{"compound": "Ni12P5", "space_group": "P-1, no. 2", "system": "neutral point defect Vac_P (10-fold site), 34-atom host supercell", "method": "DFT-PBEsol", "mean outward NN displacement Δr around the defect [Å]": -0.022, "maximum host-atom displacement [Å]": 0.432}
{"compound": "Al8NiSc2", "space_group": "P4/mmm, no. 123", "method": "PBEsol+DMFT", "largest persistent d-electron local moment in the paramagnet [Bohr magnetons]": 0.014, "highest instantaneous on-site magnetic moment of the d electrons [Bohr magnetons]": 0.946}
{"compound": "Ru3HfC", "space_group": "Pm-3m, no. 221", "system": "point defect Zr_Hf, 1/8 substitution", "method": "DFT (r2SCAN)", "N(E) within ~0.4 eV of EF [states/eV per atom]": 0.300}
{"compound": "TaGdNaKO5 (100) surface", "space_group": "P4/nmm, no. 129", "system": "thickness t = 5.6 Å", "method": "DFT (r2SCAN)", "magnetization M [Bohr magnetons per atom]": 0.8}